Calculated properties

| crystal | symmetry | theory | stiffness coefficient c11 [GPa] | stiffness coefficient c12 [GPa] | stiffness coefficient c44 [GPa] |
|---|---|---|---|---|---|
| SnTe3O8 | Ia-3 | r2SCAN meta-GGA | 101 | -1.2 | 31.4 |